First-principles data

We ran r2SCAN+rVV10 on the band of the skeletal bend at Si bonded to two C, N and O (mixed with the Si-N stretch of N bonded to two C and Si; skeletal bend at N bonded to two C and Si; one mode per cell) at the reacting site after the step O-H* + SiMe3(NC4H8) → O-SiMe2(NC4H8)* + CH4 on α-cristobalite SiO2(101) slab bearing 4.9 single silanols (≡Si-OH) per square nanometer of surface (simulation cell of 1.6 nm²) (remark: the product may have lower forms; less sure, as it couples to atoms that were held) and found that its participation of the named motion in the band is 28 %. We ran r2SCAN+rVV10 on the band of the C-C stretch of CH bonded to two C (mixed with the bend of CH bonded to two C; the highest in wavenumber of 3 such; 2 modes per cell) at the reacting site after the step OH* + aniline → NHPh* + H2O on hydroxylated monoclinic HfO2(-111) slab carrying 2.3 bridging and 2.3 terminal OH groups per square nanometer (simulation cell of 1.3 nm²) (remark: the product may have lower forms) and found that its participation of the named motion in the band is 74 %. When the band of the bend of CH bonded to two C and three Mo (mixed with the bend of CH bonded to two C and two Mo; bend of CH bonded to two C, Mo and Pt; the highest in wavenumber of 4 such; 4 modes per cell) at the reacting site after the step Pt(MeCp)Me3 → Pt(MeCp)Me2* + Me* on Mo(110) with no preadsorbed species (simulation cell of 1.1 nm²) is calculated with r2SCAN+rVV10 (remark: other bonds also changed, which the equation doesn't show; the product may have lower forms), the participation of the named motion in the band is 35 %. When the band of the antisymmetric deformation of CH3 bonded to N (mixed with the umbrella of CH3 bonded to N; the higher in wavenumber of 2 such; 16 modes per cell) at the reacting site after the step Ti(NMe2)4 → Ti(NMe2)3* + NMe2* on Ir(111) with no preadsorbed species (simulation cell of 1.0 nm²) is calculated with r2SCAN+rVV10 (remark: the product may have lower forms), the participation of the named motion in the band is 80 %. When the band of the wag of SH2 bonded to Zn (mixed with the rock of SH2 bonded to Zn; the higher in wavenumber of 2 such; one mode per cell) at the reacting site after the step S-H* + SiMe3(NMe2) → S-SiMe3* + HNMe2 on zinc-blende ZnS(110) slab bearing two intact H2S, one SH and one H for every three surface Zn atoms (simulation cell of 1.2 nm²) is calculated with r2SCAN+rVV10 (remark: the product may have lower forms), the participation of the named motion in the band is 60 %. When the band of the bend of OH bonded to Si (mixed with the Si-O stretch of OH bonded to Si; motion of the slab's own bonds; one mode per cell) at the reacting site before the step O-H* + MoO2Cl2 → O-MoO2Cl* + HCl on Si0.5Ge0.5(100) with OH on the Si atom and H on the Ge atom of every dimer, alternating sides along the row (simulation cell of 1.2 nm²) is calculated with r2SCAN+rVV10 (remark: one random arrangement of the alloy), the participation of the named motion in the band is 42 %. When the band of the bend of OH bonded to In and Zn (mixed with the Ga-O stretch of O bonded to Ga and Si; the lower in wavenumber of 2 such; one mode per cell) at the reacting site after the step O-H* + O-SiH2(NHtBu)* → (O)2SiH2* + tBuNH2 (earlier: SiH2(NHtBu)2 binds at O-H and loses NHtBu as tBuNH2) on amorphous InGaZnO4 surface with 6.9 OH groups per nm² (simulation cell of 1.2 nm²) is calculated with r2SCAN+rVV10 (remark: one small patch, and a learned potential made the glass; the product may have lower forms; less sure, as it couples to atoms that were held), the participation of the named motion in the band is 36 %. We ran r2SCAN+rVV10 on the band of the bend of OH bonded to two Al (mixed with the wag of CH2 bonded to C and Ru; the 2nd highest in wavenumber of 3 such; one mode per cell) at the reacting site after the step Ru(dmbd)(CO)3 → Ru(dmbd)(CO)2* + CO (dmbd = 2,3-dimethylbutadiene) on hydroxylated α-Al2O3(0001), with 15.3 bridging OH per nm² (1.4 nm² cell) (remark: the product may have lower forms) and found that its participation of the named motion in the band is 53 %.